DFT results

Compound  Symmetry  System  Method  Remark  Result
(10-10) 180° domain wall in wurtzite CuBr  -  the zigzag inversion boundary IDB*, at -3% biaxial strain across the polar axis  r2SCAN+rVV10  not checked against measurements  polarization difference across the domain wall 69.3 μC/cm²
zinc-blende CdS  F-43m  Ni on Cd's site  r2SCAN meta-GGA  -  Ni–S nearest-neighbour bond length for charge 0 2.32 Å; Ni off-site displacement, q = 0 0.09 Å
amorphous-phase In2O3  -  O atom (bonded to 4 In; to 3 In without the defect; 3.78 Å from the defect) at an O vacancy (charge +2; the missing O was bonded to 4 In; nearest metals In at 2.2 Å, In at 2.3 Å, In at 2.3 Å, In at 2.7 Å and In at 3.6 Å)  HSE06 on r2SCAN geometries  such values missed their lab check; a learned potential made the glass; includes a lasting rearrangement of the glass  electric quadrupole coupling constant C_Q of the O-17 nucleus 2.41 MHz
gaseous ZrCl(OEt)  -  name: chloro(ethoxo)zirconium  r2SCAN-D4//ωB97X-D3(BJ)  not checked against measurements  anion vertical electron detachment energy (VEDE) 0.92 eV
SiIOC(CH3)(CHC(CH3)(O)) adsorbed on Si-terminated MnP-type RhSi(011) (axes b < a < c)  -  -  optB88-vdW//rev-vdW-DF2  the same calculation in rev-vdW-DF2 missed its lab check  ΔE_form against gas-phase CH4, H2O, SiH4, HI and H2 0.85 eV
the reaction MoOF3* → MoOF2* + F* on Mo(321)  -  -  r2SCAN+rVV10//rev-vdW-DF2  this method puts whole depositions too far uphill  reaction energy for separately adsorbed reactants and products -0.75 eV
atomic fluorine on the cobalt (0001) surface with all fcc hollow sites occupied by hydrogen  -  coverage 1.19 per nm², reacted: HF (with H from the surface, unbound)  r2SCAN+rVV10  not checked against measurements; other products may be lower  adsorption energy of the reacted state relative to the gas-phase molecule (negative if exothermic) -3.60 eV
gaseous TMDSO  -  name: 1,1,3,3-tetramethyldisiloxane  CCSD(T)//ωB97X-D3(BJ)  -  IE_v 10.33 eV; adiabatic ionization energy (AIE) 9.48 eV
amorphous multicomponent oxide with In, Ga and Zn cations in a mole ratio of 1:3:2  -  Ga atom (bonded to 5 O; to 4 O without the defect; 3.24 Å from the defect) at an O vacancy holding one H (charge +1; as H on metal; the missing O was bonded to 1 In and 2 Ga; nearest metals Ga at 1.8 Å, In at 2.1 Å, Ga at 2.8 Å, Ga at 3.2 Å and Ga at 3.2 Å)  HSE06 on r2SCAN geometries  such values missed their lab check; a learned potential made the glass  ⁷¹Ga QCC (C_Q) -11.4 MHz
amorphous multicomponent oxide with In, Ga and Zn cations in a mole ratio of 1:2:1  -  O atom (neighbours Ga at 1.85 Å (which has 4 O), Ga at 1.86 Å (4 O), Ga at 1.88 Å (5 O); 2.97 Å from the defect) at an O vacancy holding one H (charge +1; as H on metal; the missing O was bonded to 3 Ga; nearest metals Ga at 1.9 Å, Ga at 2.3 Å, Ga at 2.3 Å, Zn at 2.5 Å and Ga at 3.4 Å)  HSE06 on r2SCAN geometries  such values missed their lab check; a learned potential made the glass  electric quadrupole coupling constant C_Q of the O-17 nucleus 5.78 MHz; asymmetry parameter of the nuclear quadrupole interaction 0.43
monoclinic gallium(III) oxide  -  P incorporated on the O sublattice, in its lowest form at each charge  DD-r2SCAN  not checked against measurements  lowest diagonal component of the elastic dipole tensor in its principal axes, for charge state -1 and a Fermi level at the valence band edge (positive if it swells the crystal) 13.7 eV; intermediate principal value of the elastic dipole tensor (positive = expansive) for charge state -1, Fermi level at the VBM 17.0 eV; largest principal value of the elastic dipole tensor in charge state -1 with the Fermi level at the VBM (positive for lattice expansion) 27.4 eV
the reaction 3 IrCp(CO)2(g) + 5 SiH3N(CH3)2(g) → Ir3Si5(s) + 4 CpH(g) + 5 HCN(g) + 6 CO(g) + 31/2 H2(g)  -  -  r2SCAN+rVV10//rev-vdW-DF2  this method missed its lab check, putting depositions too far uphill  ΔEel for the reaction 13.11 eV; ΔG_rxn (200 °C, each gas at 1 bar) -3.36 eV; ΔG_rxn (300 °C, each gas at 1 bar) -6.20 eV; ΔG_rxn (400 °C, each gas at 1 bar) -9.05 eV
neutral Hf atom interacting with a neutral Ta atom in vacuum  -  lowest electronic state found, relative to the separate atoms  scalar-relativistic Hartree-Fock  not checked against measurements; lacks spin-orbit coupling, which matters here  interatomic potential at 1.8 Å 6.101 eV; interatomic potential at 2 Å 2.236 eV; interatomic potential at 2.2 Å 0.894 eV
Te(CF3) + H⁺ + 2e⁻ channel in the electron ionization of gas-phase TeH(CF3)  -  -  ωB97M-V//ωB97X-D3(BJ)  not checked against measurements  thermochemical threshold at 0 K 16.17 eV
α-cristobalite SiO2(101) with 4.9 Si-H per nm²  -  etch step (*O)3SiH + HF(g) + NH3(g) → (*O)2SiHF + *OH + NH3(g) (HF breaking the Si-O back bond, with NH3 as the proton's relay), 1.63 nm² cell  HSE06-D3(BJ)//r2SCAN+rVV10 with a ωB97M-V cluster correction  not checked against measurements; a better way to the gas may need less  desorption energy E_des of the volatile product 0.57 eV
polar Pca2₁ ZrO2 with cation-site Y and anion-site F fractions of 6.25% and 3.12% respectively  -  stress-free, one quasi-random Zr30Y2O62F2 cell, single domain, axis 1 the long one and 3 along the polarization as counted from fluorite  r2SCAN meta-GGA  not checked against measurements  piezo coefficient d33 -1.8 pm/V; piezo coefficient d31 -3.6 pm/V; piezo coefficient d32 -2.9 pm/V; piezo coefficient d15 -3.8 pm/V; piezo coefficient d24 8.5 pm/V; effective d33,f of a film clamped by its substrate, along c -3.75 pm/V
nickel monoaluminide  Pm-3m  B at a vacancy trap on the Ni sublattice, B next to 8 Al and 6 Ni  r2SCAN meta-GGA  -  closest B-Al contact 2.43 Å; closest B-Ni contact 2.90 Å; distance from B to the nearest ideal Ni lattice site (vacant) 0.00 Å
H3O⁺-assisted cleavage of the Si-N bond in SiH3-NHSiH3 (a model cluster for hydrogen-rich silicon nitride or polysilazane) by aqueous HF  -  3 further explicit waters, etchant at 1 mol/L, its parts already together, associative path  DLPNO-CCSD(T)/CBS//B3LYP-D4 plus ωB97M-V/SMD solvation  this method missed its lab check; the change with temperature is unreliable; ωB97M-V's Si-N barriers are far below those from measured etch rates  base-10 logarithm of the per-bond Eyring rate in s⁻¹ at 80 °C and a pre-associated etchant concentration of 1 mol L⁻¹ 7.6
layered hexagonal (held flat) Al0.75Sc0.25N with Lu on 4.17% of the cation sites  -  stress-free, one quasi-random Al34Sc12Lu2N48 cell  r2SCAN+rVV10  -  Q_Bader(Al), mean 2.51 e; Q_Bader(Sc), mean 1.88 e; Q_Bader(Lu), mean 1.93 e; Q_Bader(N), mean -2.33 e
Ru atom dissolved interstitially in amorphous Ta3N5  -  charge +2, mean over cells  r2SCAN+rVV10 on r2SCAN geometries  not checked against measurements; a learned potential made the glass  migration energy barrier to a distance of 10 Å, referenced to the lowest site 3.15 eV
AlF2* on W(110)  -  -  rev-vdW-DF2  -  net adsorbate charge (Bader partitioning of the electron density) 0.06 e; ΔΦ_ads at an area of 1.14 nm² per adsorbate 0.53 eV; highest harmonic vibrational frequency of the adsorbate 816 cm-1
a-InGaZnO4 obtained at a quenching rate of 3 K ps⁻¹  -  Ga atom (neighbours O at 1.81, 1.91 and 1.96 Å; nearest metal Zn at 3.05 Å; 1.8 Å from the defect) with the most spin in its sphere at an O vacancy (charge +1; the missing O was bonded to 2 Ga and 1 Zn; nearest metals Ga at 1.8 Å, Zn at 2.0 Å, Ga at 2.6 Å, Ga at 3.0 Å and Zn at 3.5 Å)  HSE06 on r2SCAN geometries  not checked against measurements; a learned potential made the glass; this method's Ga and In couplings were 30 to 70% too small in two measured radicals; the isotropic part lacks core polarization; this form is never the stable one in HSE06  ⁶⁹Ga isotropic HFC constant 2723 MHz; smallest-magnitude principal value of the ⁶⁹Ga hyperfine tensor 2648 MHz; intermediate-magnitude principal value of the ⁶⁹Ga hyperfine tensor 2649 MHz; largest-magnitude principal value of the ⁶⁹Ga hyperfine tensor 2873 MHz
gas-phase proton-transfer reaction BBr3 + HI → BBr2I + HBr  -  -  transition-state theory with Eckart tunneling on PW6B95-D3(BJ)//ωB97X-D3(BJ)  the same calculation in ωB97M-V missed its lab check on rates  log10 of the bimolecular rate constant in cm³/(molecule·s) at 100 °C (high-pressure limit) -25.1; log10 of the bimolecular rate constant in cm³/(molecule·s) at 200 °C (high-pressure limit) -22.6; log10 of the bimolecular rate constant in cm³/(molecule·s) at 300 °C (high-pressure limit) -20.8; log10 of the bimolecular rate constant in cm³/(molecule·s) at 400 °C (high-pressure limit) -19.6
filled Re3B-type V3PN  -  (110) top surface, current along [1-10], single crystal with fully diffuse surfaces  r2SCAN + a Boltzmann size-effect model  not checked against measurements; its bulk resistivity comes from a calculation that missed its lab check; the mean free path is too short for Boltzmann transport to be reliable  film resistivity ρ at t = 5 nm, T = 295 K 111 uOhm cm; film resistivity ρ at t = 10 nm, T = 295 K 100 uOhm cm; film resistivity ρ at t = 20 nm, T = 295 K 95.0 uOhm cm